Simulation summary

orthorhombic KPbF2Br (Cmcm, No. 63)
functional: PBEsol
bulk modulus B_0: 27 GPa

MoPt12In3 (P4/mmm)
functional: r²SCAN+SOC
density of states within about 0.4 eV of the Fermi energy: 0.580 states/eV per atom

monoclinic Ba2Zr3O8 (C2/m, No. 12), neutral V_Ba center, 26-atom simulation cell
functional: PBEsol
remark: doubtful: the cell isn't fully relaxed
total magnetization of the cell: 2 Bohr magnetons
largest local spin magnetic moment μ_spin: 0.485 Bohr magnetons

CsRu2AsP (Cmcm)
functional: HSE06
ΔH_f: -0.64 eV atom⁻¹